Simulation summary

* Mg2SiGeO6 (space group P1), +0.75% uniaxial strain along [001]: r2SCAN (remark: doubtful) hole effective mass mh* harmonically averaged over directions 1.690 m0
* Ca₂Ti₂SnO₈ (space group C2/m, No. 12), uniaxial strain ∥ [001]: -3%: r2SCAN E_strained − E_unstrained 7.110 meV per atom, uniaxial stress (+ tensile, − compressive) -5.756 GPa
* TeAsCl (space group P3m1, No. 156): PBEsol+D3(BJ) atomic volume 24.5 Å³ per atom
* SnSbSe2 (space group P21/m), -1.5% biaxial strain in the (001) plane: PBEsol atomic volume 25.9 Å³ per atom